Calculated properties

antipolar orthorhombic (Pbca) ZrO2 with Mn on 3.12% of the cation sites and compensating vacancies on 1.56% of the O sites, stress-free, one quasi-random Zr31MnO63 cell by DFT-PBEsol (remark: not checked against measurements) -> shortest edge of the pseudocubic cell 5.020 Å, middle edge of the pseudocubic cell 5.083 Å, longest edge of the pseudocubic cell 5.243 Å
Ce-doped orthorhombic Pbcn Hf$_{0.5}$Zr$_{0.5}$O$_2$ with 3.12% of cation sites doped, fully relaxed, single Zr$_{16}$Hf$_{15}$CeO$_{64}$ SQS by DFT-PBEsol -> shortest edge of the pseudocubic cell 4.968 Å, middle edge of the pseudocubic cell 5.204 Å, longest edge of the pseudocubic cell 5.687 Å
P21/c ZrO$_2$ co-doped with 6.25% Y and 6.25% Sc on the cation sublattice, charge-compensated by vacancies on 3.12% of O sites, fully relaxed, single Zr$_{28}$Y$_2$Sc$_2$O$_{62}$ SQS by DFT-r2SCAN (remark: not checked against measurements) -> shortest edge of the pseudocubic cell 5.187 Å, middle edge of the pseudocubic cell 5.218 Å, longest edge of the pseudocubic cell 5.338 Å
Ti-doped monoclinic Hf$_{0.5}$Zr$_{0.5}$O$_2$ (P21/c) with 6.25% of cation sites substituted, ε$_{xx}$ = ε$_{yy}$ = +1% referred to the polar phase's (111) plane, this phase's own lowest-energy orientation, one SQS realization, Hf$_{15}$Zr$_{15}$Ti$_2$O$_{64}$ by DFT-r2SCAN (remark: not checked against measurements) -> shortest edge of the pseudocubic cell 4.928 Å, middle edge of the pseudocubic cell 5.098 Å, longest edge of the pseudocubic cell 5.291 Å
Mg-doped m-HfO$_2$ (P21/c), 3.12 cat% Mg, with 1.56% compensating O vacancies, ε$_{xx}$ = ε$_{yy}$ = -1% referred to the polar phase's (111) plane, this phase's own lowest-energy orientation, one SQS realization, Hf$_{31}$MgO$_{63}$ by r2SCAN+rVV10 (remark: not checked against measurements; the monoclinic phase is strongly distorted) -> shortest edge of the pseudocubic cell 5.032 Å, middle edge of the pseudocubic cell 5.148 Å, longest edge of the pseudocubic cell 5.353 Å
(Lu, Nb)-codoped t-ZrO$_2$ (P42/nmc) with dopants on 12.5% and 12.5% of cation sites, respectively, fully relaxed, single Zr$_{24}$Lu$_4$Nb$_4$O$_{64}$ SQS by DFT (LDA) (remark: not checked against measurements) -> shortest edge of the pseudocubic cell 5.040 Å, middle edge of the pseudocubic cell 5.061 Å, longest edge of the pseudocubic cell 5.103 Å
monoclinic (P21/c) HfO2 with Y on 6.25% of the cation sites and Ta on 6.25% of the cation sites, clamped to the polar phase's (001) plane at -2% biaxial strain, in its own lowest orientation, one quasi-random Hf28Y2Ta2O64 cell by DFT-r2SCAN (remark: not checked against measurements) -> shortest edge of the pseudocubic cell 4.941 Å, middle edge of the pseudocubic cell 5.150 Å, longest edge of the pseudocubic cell 5.373 Å
tetragonal (P42/nmc) phase of ZrO$_2$ doped with Er on 18.8% of cation sites, with 4.69% of the O sites vacant for charge compensation, fully relaxed, single Zr$_{26}$Er$_6$O$_{61}$ SQS by DFT-r2SCAN (remark: not checked against measurements; the tetragonal cell has distorted in this method; nearer to cubic than to tetragonal) -> shortest edge of the pseudocubic cell 5.153 Å, middle edge of the pseudocubic cell 5.154 Å, longest edge of the pseudocubic cell 5.159 Å
antipolar orthorhombic (Pbca) ZrO2 with Y on 6.25% of the cation sites and compensating vacancies on 1.56% of the O sites, clamped to the polar phase's (111) plane at -2% biaxial strain, in its own lowest orientation, one quasi-random Zr30Y2O63 cell by DFT (LDA) (remark: not checked against measurements) -> shortest edge of the pseudocubic cell 4.970 Å, middle edge of the pseudocubic cell 5.026 Å, longest edge of the pseudocubic cell 5.179 Å
N-substituted t-phase Hf$_{0.5}$Zr$_{0.5}$O$_2$ (space group P42/nmc), 6.25% of anion sites N, 3.12% of O sites vacant for charge compensation, fully relaxed, single Hf$_{16}$Zr$_{16}$O$_{58}$N$_4$ SQS by DFT-PBEsol (remark: not checked against measurements) -> shortest edge of the pseudocubic cell 5.072 Å, middle edge of the pseudocubic cell 5.072 Å, longest edge of the pseudocubic cell 5.131 Å
tetragonal (P42/nmc) phase of ZrO$_2$ doped with Lu on 6.25% of cation sites, with 1.56% of the O sites vacant for charge compensation, ε$_{xx}$ = ε$_{yy}$ = 0% referred to the polar phase's (001) plane, this phase's own lowest-energy orientation, one SQS realization, Zr$_{30}$Lu$_2$O$_{63}$ by r2SCAN+rVV10 (remark: not checked against measurements) -> shortest edge of the pseudocubic cell 5.071 Å, middle edge of the pseudocubic cell 5.086 Å, longest edge of the pseudocubic cell 5.274 Å
antipolar orthorhombic (Pbca) ZrO2 with Ga on 3.12% of the cation sites and Nb on 3.12% of the cation sites, stress-free, one quasi-random Zr30GaNbO64 cell by DFT-r2SCAN (remark: not checked against measurements) -> shortest edge of the pseudocubic cell 5.035 Å, middle edge of the pseudocubic cell 5.087 Å, longest edge of the pseudocubic cell 5.253 Å
tetragonal (P42/nmc) phase of Hf$_{0.5}$Zr$_{0.5}$O$_2$ with cation-site Nb on 6.25% of cation sites and anion-site N on 3.12% of anion sites, fully relaxed, single Hf$_{15}$Zr$_{15}$Nb$_2$O$_{62}$N$_2$ SQS by DFT-PBEsol (remark: not checked against measurements) -> shortest edge of the pseudocubic cell 5.056 Å, middle edge of the pseudocubic cell 5.057 Å, longest edge of the pseudocubic cell 5.183 Å
Si-doped tetragonal Hf$_{0.5}$Zr$_{0.5}$O$_2$ (P42/nmc) with 6.25% of the cation sites substituted, ε$_{xx}$ = ε$_{yy}$ = -3% referred to the polar phase's (001) plane, this phase's own lowest-energy orientation, one SQS realization, Hf$_{15}$Zr$_{15}$Si$_2$O$_{64}$ by DFT (LDA) (remark: not checked against measurements; the tetragonal cell is distorted, and is tetragonal only on average) -> shortest edge of the pseudocubic cell 4.830 Å, middle edge of the pseudocubic cell 5.070 Å, longest edge of the pseudocubic cell 5.200 Å
P21/c Hf$_{0.5}$Zr$_{0.5}$O$_2$ co-doped with 6.25% Al and 6.25% Ga on the cation sublattice, charge-compensated by vacancies on 3.12% of O sites, fully relaxed, single Hf$_{14}$Zr$_{14}$Al$_2$Ga$_2$O$_{62}$ SQS by DFT-HSE06 (remark: not checked against measurements) -> shortest edge of the pseudocubic cell 5.107 Å, middle edge of the pseudocubic cell 5.137 Å, longest edge of the pseudocubic cell 5.294 Å
antipolar orthorhombic (Pbca) ZrO2 with Y on 6.25% of the cation sites, Ge on 3.12% of the cation sites and compensating vacancies on 1.56% of the O sites, stress-free, one quasi-random Zr29Y2GeO63 cell by r2SCAN+rVV10 (remark: not checked against measurements) -> shortest edge of the pseudocubic cell 5.053 Å, middle edge of the pseudocubic cell 5.082 Å, longest edge of the pseudocubic cell 5.263 Å
Mg:HfO$_2$ in the antipolar Pbca phase, 6.25 cation% Mg, with compensating V_O on 3.12% of O sites, fully relaxed, single Hf$_{30}$Mg$_2$O$_{62}$ SQS by r2SCAN+rVV10 (remark: not checked against measurements) -> shortest edge of the pseudocubic cell 4.995 Å, middle edge of the pseudocubic cell 5.059 Å, longest edge of the pseudocubic cell 5.193 Å
tetragonal (P42/nmc) Hf$_{0.5}$Zr$_{0.5}$O$_2$ co-doped with Y on 12.5% and Ce on 6.25% of the cation sites, with compensating vacancies on 3.12% of the O sites, fully relaxed, single Hf$_{13}$Zr$_{13}$Y$_4$Ce$_2$O$_{62}$ SQS by r2SCAN+rVV10 (remark: the tetragonal cell is distorted, and is tetragonal only on average; nearer to cubic than to tetragonal) -> shortest edge of the pseudocubic cell 5.134 Å, middle edge of the pseudocubic cell 5.146 Å, longest edge of the pseudocubic cell 5.152 Å
Si-doped tetragonal HfO$_2$ (P42/nmc) with 6.25% of the cation sites substituted, fully relaxed, single Hf$_{30}$Si$_2$O$_{64}$ SQS by r2SCAN+rVV10 (remark: not checked against measurements; the tetragonal cell is distorted, and is tetragonal only on average) -> shortest edge of the pseudocubic cell 5.026 Å, middle edge of the pseudocubic cell 5.042 Å, longest edge of the pseudocubic cell 5.188 Å
Hf$_{0.5}$Zr$_{0.5}$O$_2$, polar orthorhombic phase (Pca21), ε$_{xx}$ = ε$_{yy}$ = +1% referred to the polar phase's (001) plane, this phase's own lowest-energy orientation, one SQS realization, Hf$_{16}$Zr$_{16}$O$_{64}$ by DFT (LDA) (remark: not checked against measurements) -> shortest edge of the pseudocubic cell 4.965 Å, middle edge of the pseudocubic cell 5.047 Å, longest edge of the pseudocubic cell 5.250 Å
non-polar orthorhombic (Pbcn) HfO2 with Al on 6.25% of the cation sites, compensating vacancies on 1.56% of the O sites and uncompensated vacancies on 1.56% of the O sites, fully relaxed, single Hf$_{30}$Al$_2$O$_{62}$ SQS by r2SCAN+rVV10 (remark: not checked against measurements) -> shortest edge of the pseudocubic cell 4.893 Å, middle edge of the pseudocubic cell 5.161 Å, longest edge of the pseudocubic cell 5.639 Å
monoclinic (P21/c) ZrO2 with La on 12.5% of the cation sites and compensating vacancies on 3.12% of the O sites, with the dopants clustered on neighbouring sites, variable-cell relaxation to zero stress, Zr$_{28}$La$_4$O$_{62}$ supercell by DFT (LDA) (remark: not checked against measurements; a more distorted form of the stress-free monoclinic phase is lower) -> shortest edge of the pseudocubic cell 5.153 Å, middle edge of the pseudocubic cell 5.205 Å, longest edge of the pseudocubic cell 5.318 Å
antipolar orthorhombic (Pbca) HfO2 with Si on 12.5% of the cation sites, with the dopants clustered on neighbouring sites, variable-cell relaxation to zero stress, Hf$_{28}$Si$_4$O$_{64}$ supercell by DFT (LDA) (remark: not checked against measurements) -> shortest edge of the pseudocubic cell 4.919 Å, middle edge of the pseudocubic cell 4.964 Å, longest edge of the pseudocubic cell 5.132 Å
monoclinic (P21/c) Hf0.5Zr0.5O2 with Be on 3.12% of the cation sites and compensating vacancies on 1.56% of the O sites, clamped to the polar phase's (111) plane at +2% biaxial strain, in its own lowest orientation, one quasi-random Zr16Hf15BeO63 cell by r2SCAN+rVV10 (remark: not checked against measurements) -> shortest edge of the pseudocubic cell 4.954 Å, middle edge of the pseudocubic cell 5.119 Å, longest edge of the pseudocubic cell 5.316 Å
Y:HfO$_2$, monoclinic P21/c, with Y on 6.25% of cation sites, compensating V_O on 1.56% and uncompensated V_O on 3.12% of O sites, fully relaxed, single Hf$_{30}$Y$_2$O$_{61}$ SQS by DFT-r2SCAN (remark: not checked against measurements) -> shortest edge of the pseudocubic cell 5.135 Å, middle edge of the pseudocubic cell 5.193 Å, longest edge of the pseudocubic cell 5.300 Å
Hf$_{0.5}$Zr$_{0.5}$O$_2$ in the orthorhombic Pbcn structure with 12.5% Lu and 12.5% Ta substitution on the cation sublattice, fully relaxed, single Hf$_{12}$Zr$_{12}$Lu$_4$Ta$_4$O$_{64}$ SQS by DFT-PBEsol (remark: not checked against measurements) -> shortest edge of the pseudocubic cell 4.938 Å, middle edge of the pseudocubic cell 5.211 Å, longest edge of the pseudocubic cell 5.717 Å
Al-doped m-HfO$_2$ (P21/c), 6.25 cat% Al, with 1.56% compensating O vacancies, ε$_{xx}$ = ε$_{yy}$ = +3% referred to the polar phase's (001) plane, this phase's own lowest-energy orientation, one SQS realization, Hf$_{30}$Al$_2$O$_{63}$ by DFT-r2SCAN (remark: not checked against measurements) -> shortest edge of the pseudocubic cell 5.079 Å, middle edge of the pseudocubic cell 5.161 Å, longest edge of the pseudocubic cell 5.401 Å
tetragonal (P42/nmc) Hf$_{0.5}$Zr$_{0.5}$O$_2$ co-doped with La on 3.12% and Al on 3.12% of the cation sites, with compensating vacancies on 1.56% of the O sites, fully relaxed, single Hf$_{15}$Zr$_{15}$LaAlO$_{63}$ SQS by DFT-HSE06 (remark: not checked against measurements; the tetragonal cell is distorted, and is tetragonal only on average) -> shortest edge of the pseudocubic cell 5.092 Å, middle edge of the pseudocubic cell 5.114 Å, longest edge of the pseudocubic cell 5.132 Å
Si-doped tetragonal HfO$_2$ (P42/nmc) with 6.25% of the cation sites substituted, ε$_{xx}$ = ε$_{yy}$ = 0% referred to the polar phase's (111) plane, this phase's own lowest-energy orientation, one SQS realization, Hf$_{30}$Si$_2$O$_{64}$ by DFT-r2SCAN (remark: not checked against measurements; the tetragonal cell is distorted, and is tetragonal only on average) -> shortest edge of the pseudocubic cell 5.062 Å, middle edge of the pseudocubic cell 5.083 Å, longest edge of the pseudocubic cell 5.233 Å
Ba:HfO$_2$ in the antipolar Pbca phase, 3.12 cation% Ba, with compensating V_O on 1.56% of O sites, ε$_{xx}$ = ε$_{yy}$ = +1% referred to the polar phase's (001) plane, this phase's own lowest-energy orientation, one SQS realization, Hf$_{31}$BaO$_{63}$ by DFT (LDA) (remark: not checked against measurements) -> shortest edge of the pseudocubic cell 4.927 Å, middle edge of the pseudocubic cell 5.028 Å, longest edge of the pseudocubic cell 5.254 Å
P21/c HfO$_2$, in-plane lattice fixed to the polar phase's (101) plane at 0% biaxial strain, most stable orientation of this phase by DFT-r2SCAN (remark: not checked against measurements; the monoclinic phase is strongly distorted) -> shortest edge of the pseudocubic cell 5.030 Å, middle edge of the pseudocubic cell 5.150 Å, longest edge of the pseudocubic cell 5.533 Å
Ba-doped m-ZrO$_2$ (P21/c), 3.12 cat% Ba, with 1.56% compensating O vacancies, ε$_{xx}$ = ε$_{yy}$ = +3% referred to the polar phase's (111) plane, this phase's own lowest-energy orientation, one SQS realization, Zr$_{31}$BaO$_{63}$ by r2SCAN+rVV10 (remark: not checked against measurements) -> shortest edge of the pseudocubic cell 5.012 Å, middle edge of the pseudocubic cell 5.186 Å, longest edge of the pseudocubic cell 5.372 Å